## nitrided SiO2 on the (0001) and (000-1) faces of 4H-SiC, C atom (bonded to 1 O at 1.43 Å and 3 Si at 1.91 to 1.95 Å; 3.1 Å from the defect's centre; 0.8 Å into the 4H-SiC from the interface at the C face (000-1) of 4H-SiC) at interstitial H (charge +1; 0.1 Å into the amorphous SiO2 from the interface at the C face (000-1) of 4H-SiC) in a stack
r2SCAN ΔSCF on HSE06 geometries results
remark: atoms' shifts narrowly missed their lab check; one small model of the interface
ΔE_B(C 1s) relative to the mean E_B inside the 4H-SiC without the defect: 2.86 eV